{"formula": "C6H6N2O4S", "sg": "Cc", "case": "shear strain of +0.75% between the [001] and [010] directions", "xc": "rVV10", "calculated band gap E_g [eV]": 2.51}
{"formula": "In2Ga2P3As", "sg": "Pm", "case": "+1.5% isotropic strain within the (001) plane", "xc": "GW (G0W0@PBE)", "calculated band gap E_g [eV]": 0.75}
{"formula": "magnesium mercury selenide (Mg3Hg2Se5)", "sg": "I-4m2", "xc": "HSE06", "calculated band gap E_g [eV]": 1.44}
{"formula": "NiCo6Ge", "sg": "P-6m2", "case": "-0.75% biaxial strain in the (0001) plane", "xc": "PBEsol", "calculated band gap E_g [eV]": 0.00}
{"formula": "Al-Mn-Pd compound AlMnPd6", "sg": "P4/mmm", "xc": "HSE06", "calculated band gap E_g [eV]": 0.00}
{"formula": "W2MoSe6", "sg": "P-6m2", "case": "+1.5% biaxial strain in the (0001) plane, other dimensions held", "xc": "HSE06+D3", "calculated band gap E_g [eV]": 1.36}
{"formula": "MgLa2ZrO6", "sg": "R-3", "case": "+1.5% biaxial strain in the (0001) plane", "xc": "HSE06", "calculated band gap E_g [eV]": 5.87}
{"formula": "orthorhombic lanthanum titanium trioxide", "sg": "Pnma", "observed": "band gap = 0.2 eV (orthorhombic perovskite, Mott gap)", "xc": "PBEsol", "calculated band gap E_g [eV]": 0.00}